When Al1 Be1 In1 Se4 in #82 is calculated with PET-OMAD-S (machine-learned potential), the volume per atom is 23.6 Å³/atom.

We ran PET-MAD-S 1.6 (machine-learned potential) on Au1 Ca1 Zn2 in #160 and found that its lowest optical phonon frequency at Γ (imaginary shown as negative) is 49.48 cm-1.

We ran r²SCAN on Mg4 Se2 Te3 Zn1 in #160 and found that its calculated lowest direct band-gap energy E_dir is 1.510 eV.

When solid hydrogen peroxide (HO) (+0.8% biaxial strain parallel to (110)) is calculated with DD-r²SCANH, the calculated lowest direct band-gap energy E_dir is 10.54 eV.

When Li2PtSb in F-43m is calculated with DFT-LDA, the density of electronic states g(E) within roughly 0.2 eV on either side of the Fermi level is 0.292 states/eV per atom and the ⟨vF⟩ is 8.461 10⁵ m/s.

When In2AlP2As in I-4m2 is calculated with GGA-PBEsol, the speed of sound (shear waves, polycrystal) is 2.733 km/s and the ΘD (elastic) is 313.0 K.

We ran N12 on In2AlBAs4 in Amm2 (+2.25% biaxial strain in the (001) plane) and found that its lowest optical phonon frequency at Γ (imaginary shown as negative) is 48.99 cm-1.

We ran r²SCAN on Cd2B in P-3m1 (on the lattice of Mg2B) and found that its lowest optical phonon frequency at Γ (imaginary shown as negative) is 33.20 cm-1.